Task: estimate the PET-MAD-S 1.6 (machine-learned potential) result for Ru2IrCuAl2 (space group P4/mmm, #123).
Answer: K0 212 GPa

Task: estimate the MACE-MPA-0 (machine-learned potential) result for Cs2AcBiTe4 (space group P2/m, #10).
Answer: K0 23 GPa

Q: What does DFT-PBEsol give for TiIrCo4 (space group F-43m)?
A: The K0 is 245 GPa.

Task: estimate the PET-OMat-S (machine-learned potential) result for Ta2NiAl3 (space group P6_3/mmc, #194).
Answer: K0 168 GPa

Q: What does DFT-PBEsol give for Sc6PtSeS (space group P-6, #174)?
A: The K0 is 90 GPa.

Task: estimate the PET-OMat-S (machine-learned potential) result for Mn4FeNi5 (space group P4/mmm).
Answer: K0 150 GPa

Task: estimate the DFT-PBEsol result for Sn2Se3 (space group Pnma).
Answer: K0 30 GPa

Q: What does DFT-r2SCAN give for NiPdAuZn3 (space group I4/mmm, #139)?
A: The K0 is 154 GPa.

Task: estimate the MACE-MPA-0 (machine-learned potential) result for ZrTiTa3Si4 (space group P21).
Answer: K0 191 GPa

Task: estimate the SevenNet-0 (machine-learned potential) result for NbV4W5 (space group P4/mmm, #123).
Answer: K0 229 GPa

Task: estimate the MACE-MPA-0 (machine-learned potential) result for BaMgSe2O8 (space group R-3).
Answer: K0 42 GPa

Q: What does DFT-r2SCAN give for CaMg2CdTe2Se2 (space group I4/mmm, #139)?
A: The K0 is 54 GPa.

Task: estimate the MACE-MPA-0 (machine-learned potential) result for Sr2AgGa (space group Amm2, #38) (remark: doubtful: it relaxed to a cell whose proportions differ from the given one's by over 8%).
Answer: K0 24 GPa

Q: What does DFT-PBEsol give for ScPd6PbGe (space group P-6, #174)?
A: The K0 is 145 GPa.

Task: estimate the SevenNet-0 (machine-learned potential) result for Y6N5F (space group C2/m).
Answer: K0 146 GPa

Task: estimate the DFT-PBEsol result for TaNb3Mo (space group P-1, #2).
Answer: K0 203 GPa